Simulation summary

Calculations on CdZn4SeTe4 in R3m, rhombohedral ((10-10)-plane biaxial strain: +2.4%, cell clamped out of plane) with PBEsol yield a minimum optical phonon frequency ω_min at the Γ point (imaginary modes negative) of 27.45 1/cm.

Calculations on HfWTi2C4 in R3m (on the lattice of TaWTi2C4) with r2SCAN yield an average nearest-neighbor distance of 2.172 Å and an average distance from the Hf site to its 6 nearest neighbors of 2.247 Å.

Calculations on CuSc2ZrO in P4/mmm with LDA yield a V/N of 15.5 Å3/atom.

With r2SCAN+rVV10, we obtain for InScSeTe2 in R-3m, rhombohedral a formation enthalpy of -0.97 eV atom⁻¹.